Calculated properties

tetragonal LaSc$_5$Ag$_4$ (P4/mmm) by r2SCAN meta-GGA -> optical absorption per unit volume of a small spherical particle in water between 400 and 700 nm 27 μm²/μm³, optical absorption per unit volume of a small spherical particle in water between 700 and 1350 nm 7.2 μm²/μm³
trigonal RbPbLaCl$_6$ (P$\bar{3}$1c) by r2SCAN shifted to the HSE06 gap with spin–orbit coupling -> long-wavelength refractive index 1.72, clamped-ion dielectric permittivity ε(∞) 2.94, index of refraction n for 589 nm light 1.75, Δn(λ → ∞) 0.046, birefringence Δn at 589 nm 0.051, Abbe number 31